SCAN gives barium aluminum tantalate (space group P4/mmm) (remark: doubtful) an electron effective mass m* of 0.43 mₑ. CHGNet 0.3.0 (machine-learned potential) predicts that Ge9Si7 (space group Pm) (+2.4% (100) biaxial strain) has an E(ε) − E(0) of 4.235 meV per atom and a mean in-plane stress σ_∥ (positive = tensile) of 1.335 GPa. revPBE predicts that CoAgNi (space group P3m1) (remark: doubtful) has an electronic DOS in a window of about ±0.4 eV centered on the Fermi energy of 1.082 states/eV per atom and a maximum site-projected spin moment of 1.779 μB. PBE gives In4PAs3 (space group Pmm2) a mean atomic volume of 28.8 Å³ per atom.